LDA predicts that monolayer SnGeSSe adopting the SnS structure, with Ge and S located above Sn and Se (homogeneous switching at fixed cell) (remark: not checked against measurements) has a switching barrier of 128.58 meV per 4-atom cell.